With r2SCAN+rVV10, we obtain for initially bare Pd(100), after adsorbing 13.2 Cl per nm² (1.21 nm² cell) (remark: a rebuilt layer, which a real surface needn't reach; from a provisional projection; its electronic state is in doubt; r2SCAN+rVV10's magnetism here may be an artefact) a mean ICOHP per Cl–Pd bond for added Cl coordinated to 2 Pd and lying more than 0.6 Å below at least one of them of -2.23 eV and a mean ICOBI per Cl–Pd bond for added Cl coordinated to 2 Pd and lying more than 0.6 Å below at least one of them of 0.35.
With DFT-HSE06, we obtain for H at an interstitial site adjacent to Mg replacing Al in corundum (aluminum oxide) (net magnetization 1 μB (q = +1), 0 μB (q = 0), metastable geometry for q = +1) (remark: one charge is never the lowest (negative U); such values missed their lab check) a ħΩ (charge +1, +1/0 configuration coordinate) of 48 meV, a lattice relaxation energy in charge state 0, starting from the relaxed structure of charge state +1 of 1.65 eV, a dimensionless Huang–Rhys coupling constant S for the defect relaxing in charge state 0 from its charge +1 geometry of 25, a ħΩ (charge 0, +1/0 configuration coordinate) of 59 meV and a FWHM at 0 K of the luminescence from electron capture by a centre of charge +1 of 0.80 eV.
Calculations on an isolated slab with 8 metal-atom layers built from bulk antipolar Pbca ZrO2 in the (201) orientation (indexed in a 10.1 × 5.3 × 5.1 Å basis, double-sided H2O adsorption, 6 per side per 75 Å² cell) with one-shot HSE06 on r2SCAN+rVV10 orbitals and geometries (remark: the same calculation in r2SCAN+rVV10 missed its lab check) yield a surface formation energy (mean of both faces, relative to the crystal and free H2O at 0 K) of -0.05 J/m2 and a ΔE per adsorbed H2O with respect to the clean film (negative when adsorption is favored) of -1.176 eV.
With r2SCAN+rVV10, we obtain for monolayer SnGeSSe adopting the SnS structure, with Ge and S located above Sn and Se (lowest-energy 2×2 search result, polar form's cell, space group P1) (remark: not checked against measurements; only roughly relaxed, and may have returned to the polar or another known form) an energy relative to the polar phase of 10.00 meV per 4-atom cell, a magnitude of the vacuum-level difference across it of 0.41 V and a height difference h between the uppermost and lowermost atomic planes of 3.26 Å.
Calculations on the reaction Hf* + 4 F* + 3 CH3OH(g) → Hf vacancy + HfF(OCH3)3(g) + 3 HF(g) at a top Hf atom (originally bonded to 6 F) on amorphous HfF4 (1.39 nm² cell) with rev-vdW-DF2//r2SCAN+rVV10 (remark: r2SCAN+rVV10 missed its lab check on which materials etch; one site of one small amorphous model) yield an overall reaction energy, normalized per atom removed of 3.46 eV.
Calculations on a single Al atom adsorbed at an A-type, square-microfaceted step of Ti(0001) with transition-state theory on PBEsol (remark: the same calculation in r2SCAN+rVV10 missed its lab check on barriers) yield a periphery-diffusion hopping rate per path along the foot of the step at 25 °C of 3.9e+06 s⁻¹, a periphery-diffusion hopping rate per path along the foot of the step at 100 °C of 6.4e+07 s⁻¹, a periphery-diffusion hopping rate per path along the foot of the step at 250 °C of 1.6e+09 s⁻¹ and a periphery-diffusion hopping rate per path along the foot of the step at 400 °C of 9.3e+09 s⁻¹.
With PBE0-D3(BJ)//ωB97X-D3(BJ), we obtain for the gas-phase protolysis Pt(CH3)2(cod) + HBr → Pt(CH3)(cod)Br + CH4 (cod: 1,5-cyclooctadiene) (remark: the same calculation in ωB97M-V missed its lab check on transition metals' reaction enthalpies) a H(products) − H(reactants) at 298 K of -144.4 kJ/mol.
With DFT-HSE06, we obtain for Zr replacing Al adjacent to Sc replacing Al in aluminum nitride (AlN) (charge -1, spin 1, about Cs symmetry, nucleus: Zr with 5 N at 2.09 to 2.71 Å, part of the defect and with the most spin) (remark: hardly checked against measurements for such a metal; the orbital term is left out, and may be large; the isotropic part lacks core polarization) an axial hyperfine parameter b of ⁹¹Zr (defined by A∥ = a + 2b) of -6.87 MHz.
Calculations on H at an interstitial site adjacent to N replacing O in tetragonal germania (charge 0, Cs symmetry, local vibrational mode: the 2nd highest of 3, a bend or wag of H across its bond to N) with DFT-r2SCAN yield a fractional contribution of the defect's hydrogen atom to the kinetic energy of the mode of 0.96, a fractional contribution of the defect's nitrogen atom to the kinetic energy of the mode of 0.03 and an inclination to the c axis of the motion of the hydrogen atom in the defect of 90 deg.
Calculations on a Ga atom (with a share of the trapped electrons; neighbours O at 1.89, 1.91 and 1.94 Å; nearest metal Ga at 2.41 Å; 4.45 Å from the defect) at interstitial H (charge -1; as a hydroxyl; nearest metals Ga at 2.3 Å, Ga at 2.5 Å, Ga at 2.6 Å, Ga at 2.7 Å and Ga at 2.7 Å) in a-In-Ga-O (cation ratio In:Ga = 1:5) with HSE06 on r2SCAN geometries (remark: such values missed their lab check; a learned potential made the glass; metals trap two of the electrons, and in HSE06 such forms are almost never as stable as charge +1; includes a lasting rearrangement of the glass) yield a NQCC C_Q for Ga-71 of -13.1 MHz and a quadrupolar asymmetry of 0.54.
With DFT-PBEsol, we obtain for V substituting for W at a ⟨100⟩ edge dislocation in tungsten (W) (Im-3m, #229) (dislocation with b = ⟨100⟩ lying along ⟨011⟩ in the (011) slip plane, defect–image distance 8.9 Å along the line) a shortest bond length of V at the dislocation core of 2.49 Å, a Löwdin Q(V), core site of 0.26 e, a distance from the dislocation core center to the most stable site of 1.7 Å and an excess Voronoi volume of its most stable site in the clean dislocation core of -5.7 %.
With DFT-HSE06, we obtain for a Ge dangling bond with three O back-bonds plus an added F atom near the interface between GeO2 and Ge(001) (a-GeO2 side of interface 2, d = 3.6 Å) (remark: one site in one model; a nearby site is lower; a lower state of another sort isn't counted; the site was built around H, so may be tight; a lower structure may be missing; not checked against measurements) an Eb,F (positive if bound) w.r.t. interstitial F 4.5 Å into amorphous GeO2 at mid-gap EF of Ge of 2.17 eV.
Calculations on solute Au atoms in titanium monosilicide (TiSi) (Pnma, #62) (chemical-potential range limited by precipitation of the pure elements or by vacancies forming spontaneously, without other compounds as competing phases) with DFT-r2SCAN (remark: this method missed its lab check) yield an activation energy for Ti-vacancy-mediated diffusion at equilibrium under Ti-rich conditions, referenced to the most stable site of 9.76 eV, an equilibrium activation energy Q for diffusion via Si vacancies in the Ti-rich limit, measured from its lowest-energy site of 4.24 eV, an equilibrium activation energy Q for diffusion via Ti vacancies in the Si-rich limit, measured from its lowest-energy site of 4.93 eV and an activation energy for Si-vacancy-mediated diffusion at equilibrium under Si-rich conditions, referenced to the most stable site of 5.85 eV.
With HISS, we obtain for copper interstitial close to the amorphous SiO2/amorphous InGaZnO4 interface (0.2 Å into the amorphous InGaZnO4 from interface 2, bonded to 4 O at charge +3, bonded to 2 O at charge +1, Fermi level at the VBM of amorphous InGaZnO4, against fcc Cu) (remark: one site in one model; not converged with the cell's size; a hybrid's energy for a metal is a doubtful reference; not checked against measurements) a formation energy of the +3 charge state of -5.13 eV and a formation energy of the +2 charge state of -5.30 eV.
Calculations on a Ga atom (bonded to 4 O; 3.77 Å from the defect) at an O vacancy (charge +2; the missing O was bonded to 2 Ga and 1 Zn; nearest metals Zn at 1.9 Å, Ga at 2.5 Å, Ga at 2.8 Å, Ga at 2.8 Å and Ga at 3.2 Å) in a-Ga-Zn-O (cation ratio Ga:Zn = 2:1) with DFT-r2SCAN (remark: not checked against measurements; a learned potential made the glass; without the cell's charged background, about 0.2 eV higher per unit of positive charge; with the core hole its sign may differ) yield an initial-state chemical shift of the Ga 1s binding energy from its mean in the defect-free film of 0.19 eV and an initial-state contribution to the Ga 1s binding energy shift, referenced to the same atom with no defect present of 0.15 eV.
With dielectric-dependent range-separated hybrid r2SCAN, we obtain for an adatom of Zr on free-standing monolayer h-BN (remark: a charge is only barely stable) a q at EF = E_VBM + Eg/2 of 0.00 e, a largest stable q (signed) of 2 e and a lowest thermodynamically stable charge state of -1 e.
Calculations on the reaction WCl6* + Si* → WCl5* + SiCl* on Si-terminated tetragonal WSi2(112) precovered with 14.5 Si per nm² (slab cell with a surface area of 1.24 nm²) with r2SCAN+rVV10//rev-vdW-DF2 (remark: the same calculation in rev-vdW-DF2 missed its lab check on clean surfaces' barriers; the surface itself rearranges; the search may have missed a lower arrangement of the layer) yield a change in transition-state energy from the clean surface, with both energies relative to the gas of 0.29 eV.
Calculations on an In atom (with a share of the trapped electrons; neighbours O at 2.12, 2.15, 2.17 and 2.21 Å; nearest metal In at 2.91 Å; 3.73 Å from the defect) at an O vacancy holding one H (charge -1; as H on metal; the missing O was bonded to 2 In and 2 Zn; nearest metals Zn at 1.7 Å, Zn at 2.0 Å, In at 2.3 Å, In at 2.4 Å and Ga at 3.5 Å) in amorphous InGaZnO_x (In/Ga/Zn molar ratio 5/1/3) with LAK ΔSCF on r2SCAN geometries (remark: not checked against measurements; a learned potential made the glass; it may ionize in a larger cell; metals trap two of the electrons, and in HSE06 such forms are almost never as stable as charge +1; without the cell's charged background, about 0.2 eV higher per unit of positive charge) yield a ΔEB(In 3d) with respect to the pristine-film In average of -0.39 eV.
With DFT-PBEsol, we obtain for amorphous-phase Mo54Si36N10 (liquid-quenched) (remark: a learned potential made the glass) a typical N–N NN distance of 3.27 Å, a typical distance from N to its nearest Si neighbor of 2.63 Å, a typical distance from N to its nearest Mo neighbor of 2.02 Å, a typical Si–Si NN distance of 2.49 Å, a typical distance from Si to its nearest Mo neighbor of 2.47 Å and a typical Mo–Mo NN distance of 2.71 Å.
Calculations on an ordered monolayer of the carboxylic acid C12H25NO2 (R-COOH → RCOO* + ½ H2, R = 11-aminoundecyl) on bare Au(111) (5.49 molecules per nm², 2 per cell) with rev-vdW-DF2 (remark: without the herringbone reconstruction) yield a number of gauche defects in the tails of 0 per cell, an average number of bonds to the surface of 2 per molecule and an average length of the bonds between the molecule's oxygen and surface gold of 2.23 Å.
Calculations on an In atom (bonded to 5 O at 2.04 to 2.23 Å) in a-In-Ga-O (cation ratio In:Ga = 2:1) (defect-free, melt-quenched sample 8) with r2SCAN with semicore states (remark: such values missed their lab check, which had only other elements; a learned potential made the glass) yield a QCC C_Q for In-115 of 324 MHz.
With rev-vdW-DF2, we obtain for solid La(C2H12B2N)3(thf) (C2H12B2N has SMILES [BH3-][N+]([BH3-])(C)C) (molecular crystal, space group Pca21, 8 formula units per primitive cell, hypothetical packing copied from the Nd analogue, an ordered model of a disordered crystal) (remark: this method missed its lab check on differences between like compounds; this functional's sublimation energies depend on the pseudopotentials) a ΔE_sub (static, no vibrations) of 143.5 kJ/mol, an estimated sublimation enthalpy ΔH_sub at 298 K (static ΔE_sub − 2RT) of 138.6 kJ/mol, a negative of the intermolecular contribution to the lattice energy (−U_inter) of 152.1 kJ/mol and a negative of the intramolecular strain energy in the crystal of -8.6 kJ/mol.
Calculations on the protolytic elimination of HCl from SiCl(CH3)3 + PH3 to form CH3Si(CH3)2PH2 in the gas phase with r2SCAN-D4//ωB97X-D3(BJ) yield a H(products) − H(reactants) at 298 K of 91.6 kJ/mol.
With r2SCAN ΔSCF on HSE06 geometries, we obtain for an O atom (bonded to 1 H at 0.98 Å, 1 Ga at 1.97 Å, 1 Zn at 2.02 Å and 1 In at 2.42 Å; bonded to the added H; 1.6 Å into the amorphous In3GaZn2O8 from the interface) at an In vacancy with added H (charge +1; spin moment 1 μB; 1.6 Å into the amorphous In3GaZn2O8 from the interface) in a stack of amorphous In3GaZn2O8 capped with amorphous Al2O3 (remark: atoms' shifts narrowly missed their lab check; one small model of the interface; the mean of any spin-split line; the passivant doesn't stay bonded at the defect) a ΔEB(O 1s) referenced to the average line position inside the a-In3GaZn2O8 layer without the defect of 1.85 eV.
With HSE06 ΔSCF, we obtain for an N atom (bonded to 2 Si at 1.68 to 1.72 Å and 1 Ga at 1.91 Å; 2.7 Å from the defect's centre; 1.1 Å into the amorphous Si3N4 from the interface at the Ga face (0001) of GaN) at an N dangling bond (backed by two Si and one Ga) (charge -1; 1.2 Å into the amorphous Si3N4 from the interface at the Ga face (0001) of GaN) in a stack of Si3N4 on polar GaN surfaces (remark: atoms' shifts narrowly missed their lab check; one small model of the interface; includes this model's interface dipole) a N 1s core-level shift relative to the mean binding energy inside defect-free GaN of -1.17 eV.
With DD-PBE0 + transition-state theory with r2SCAN prefactors, we obtain for interstitial hydrogen in amorphous indium magnesium oxide (In:Mg = 5:1) (mean value over the sites) (remark: a learned potential made the glass; not checked against measurements; leaves out hops that are too fast for the theory, which lowers the mean) a log10 proton hopping rate [s⁻¹], lowest-Ea jump to a neighboring O, charge +1, 400 °C of 8.8.
Calculations on an O atom (neighbours Ga at 1.85 Å (which has 4 O), Zn at 2.07 Å (5 O), In at 2.12 Å (4 O); 3.01 Å from the defect) at an O vacancy (charge 0; the missing O was bonded to 3 In and 1 Ga; nearest metals Ga at 1.7 Å, In at 1.9 Å, In at 2.4 Å, In at 2.9 Å and In at 3.5 Å) in amorphous In-Ga-Zn oxide (In:Ga:Zn = 10:1:1) (1 eV broadening, energy scale calibrated to ZnO's measured peak) with r2SCAN with a full core hole (remark: not checked against measurements; a learned potential made the glass) yield an oxygen K-edge photoabsorption cross section at peak 1 of 4 of 0.82 Mb, an oxygen K-edge photoabsorption cross section at peak 2 of 4 of 0.99 Mb, an O K-edge XAS peak height (absolute cross section, 3rd of 4 peaks) of 0.98 Mb and an O K-edge absorption cross section at the 4th of 4 peaks of 0.46 Mb.
Calculations on a Mo atom (in C5MoO5; bonded to 5 C, and to 4 Cu of the surface) of reacted Mo(CO)6 (split into C5MoO5 (on Cu) and CO (on Cu)) on adsorbate-free Cu (100) facet (adsorbate coverage of 0.99 per nm²) with RPBE ΔSCF on r2SCAN+rVV10 geometries (remark: its lab check passed, but had no case like this; its calibration, in a metal, may not carry over; other products may be lower; less sure for a transition metal in a compound) yield a Mo 3d5/2 core-level binding energy relative to EF (calibrated against one experimental peak) of 228.00 eV.
With PBE0-D3(BJ)//ωB97X-D3(BJ), we obtain for Al(CH3)3 + CH3C(O)OH → Al(CH3C(O)O)(CH3)2 + CH4 (protonolysis, gas phase) a H(products) − H(reactants) at 298 K of -215.9 kJ/mol.
Calculations on a Zn atom (bonded to 4 O; 3.00 Å from the defect) at interstitial H (charge -1; as H on metal; nearest metals Zn at 1.6 Å, Zn at 2.2 Å, Zn at 2.7 Å, In at 2.8 Å and Zn at 3.0 Å) in a-In-Zn-O (cation ratio In:Zn = 2:1) with HSE06 on r2SCAN geometries (remark: such values missed their lab check; a learned potential made the glass; usually not the lowest form at this charge; includes a lasting rearrangement of the glass) yield a ⁶⁷Zn quadrupole coupling C_Q (eQV_zz/h) of 23.0 MHz.
With rev-vdW-DF2//r2SCAN+rVV10, we obtain for the etch step (*Ge)GeI3 + I(g) → *Ge• + GeI4(g) (I• breaking the last Ge-Ge back bond) on Ge(111), with one H on each top Ge atom (1.25 nm² cell) (remark: r2SCAN+rVV10 missed its lab check on barriers; a barrierless path may exist; its electronic state is in doubt; other bonds change too; semilocal DFT tends to lower or remove radicals' barriers) an ETS − E_products(ads) of 0.81 eV.
Calculations on Al(CH3CH(CH2)CH3)2* dissociation to Al(CH3CH(CH2)CH3)* + CH3CH(CH2)CH3* on the mixed Al/Ru termination of RuAl(110) with harmonic transition-state theory on RPBE//rev-vdW-DF2 yield a log10 of the forward rate constant in s⁻¹ at 200 °C of 10.7, a log10 of the forward rate constant in s⁻¹ at 300 °C of 11.0, a log10 of the forward rate constant in s⁻¹ at 400 °C of 11.2 and a lg(k_rev/s⁻¹) at 300 °C, site-normalised, unit coverages of 7.1.